Calculated properties

- substitutional Sb on one Si site 1.5 Å below the Si-terminated CoSi2(111) surface: rev-vdW-DF2 (remark: this method missed its lab check on pure metals; the thin clean slab is slightly more stable with its upper planes slid; metastable, as the impurity lies lower away from the site) energy change on replacing one silicon atom with antimony drawn from gaseous SbH3 less 3/2 H2, the removed atom going to solid silicon 0.21 eV, energy of segregation from the corresponding site 6.1 Å deep to this site (negative if favorable) -0.03 eV
- outward diffusion of O at the Pd(111) surface, 1.7 O atoms/nm², from its most stable site up to 2.15 Å deep to that on the surface: r²SCAN+rVV10 + harmonic transition-state theory on rescaled rev-vdW-DF2 geometries and vibrations base-10 logarithm of the rate constant in s⁻¹ at 200 °C 9.8, base-10 logarithm of the rate constant in s⁻¹ at 300 °C 10.4, base-10 logarithm of the rate constant in s⁻¹ at 400 °C 10.8
- amorphous-phase Ta3N5, one H2O molecule, at one cell's lowest site, centred 2.36 Å from the nearest atom of the undisturbed glass, closest contact H to N 1.85 Å, at rest: r²SCAN+rVV10 (remark: a learned potential made the glass; bonds of the glass change; for the intact gas, which may also react with the glass) net Bader charge on the molecule -0.04 e, maximum intramolecular bond distance 0.999 Å, maximum host-atom displacement 0.39 Å, E_strain (glass) 0.59 eV
- slab model of the monoclinic ZrO2 (110) surface (P21/c, free-standing, 8 cation layers), at +1.5% biaxial strain, bare: HSE06 on r²SCAN+rVV10 geometries (remark: this method missed its lab check; the k-mesh can miss a band edge) ionization energy from the bulk VBM averaged over both surfaces 6.70 eV
- the gas-phase dissociation SiHCl2Br⁺ → SiHClBr + Cl⁺: ωB97M-V//ωB97X-D3(BJ) (remark: not checked against measurements) E_diss at 0 K 6.99 eV
- a-Si3N4 with an areal density of 4.3 per nm² for NH2 and 4.3 per nm² for NH, reaction CHO2* + H* → H2 + CO2* at a full inhibitor layer of HCOOH (bound by HCOOH + NH2* → CHO2* + NH3; 4.3 per nm²), 1.16 nm² cell: HSE06-D3(BJ)//r²SCAN+rVV10 (remark: r2SCAN+rVV10 missed its lab check on layers' densities and losses; its edge-sharing tetrahedra may be unusually reactive; one patch of a glass that a learned potential made; the slab has a lower form) activation barrier 3.80 eV, overall reaction energy to the desorbed, non-interacting products 2.07 eV
- TiO2:Ca (α-PbO2 structure, 1 Ca_Ti and 1 V_O in the 8-f.u. cell), lowest arrangement found, stress-free: HSE06 on r²SCAN+rVV10 geometries (remark: the same calculation in r2SCAN+rVV10 missed its lab check; the α-PbO2-type cell is partly reconstructed; these methods wrongly put other TiO2 phases below rutile; the α-PbO2-type cell's phonons weren't tested) relative phase energy E − E(rutile) -31.2 meV per formula unit
- clean Mo(110), benzoic acid adsorbed, 1.12 nm² cell: r²SCAN+rVV10 molecular adsorption energy (negative if bound) -4.24 eV